Formula	Symmetry	Case	Functional	Remark	IP [eV]
As$_2$BaO$_8$V(100) surface	C2/m, no. 12	thickness t = 8.2 Å	DFT-PBEsol	-	6.6
TaIrO4	C2/m	(100) surface, 17.8 Å film	r²SCAN+D3(BJ)-ATM	-	6.5
BiClO$_2$Sr(010) surface	P2$_1$/m, no. 11	thickness t = 6.3 Å	HSEsol	-	6.0
BiGaO3	Pmc21	(010) surface, 17.6 Å film	HISS	-	6.3
ordered Ga$_{0.4}$Al$_{0.6}$As$_{0.4}$Sb$_{0.6}$(11$\bar{2}$0) surface	R3m, no. 160	thickness t = 4.2 Å	DFT-r2SCAN	-	5.4
KO$_2$Y(11$\bar{2}$0) surface	P6$_3$/mmc, no. 194	thickness t = 3.4 Å	DFT (LDA)	-	4.3
Ca$_4$MgTe$_5$(11$\bar{2}$0) surface	R$\bar{3}$m, no. 166	thickness t = 4.4 Å	DFT-PBEsol	-	4.8
CdI$_4$V	-	neutral vanadium-on-I antisite (next to 1 Cd and 2 V) in a sheet, 36 atoms per supercell	HSEsol	doubtful	5.4